wurtzite Al₀.₆₇Sc₀.₃₃N doped with 2.08% Lu on the cation sites (0 GPa, one Al₃₁Sc₁₆LuN₄₈ quasirandom supercell, lowest of the unconstrained ferroelectric switching paths found, 48 formula units) was studied in DFT-r2SCAN (remark: not checked against measurements), where its switching barrier equals 61.9 meV per formula unit.